Computed values

Within r²SCAN+rVV10, one H2O molecule on monolayer h-BN (free-standing) with a triangular 9-atom pore formed by removing six B and three N, one H per rim atom on all 9 rim atoms (in its well within the opening) is found to have a pore expansion, average in-plane shift of the nearest N atoms away from the guest of -0.01 Å and a pore expansion, average in-plane shift of the nearest H atoms away from the guest of 0.04 Å.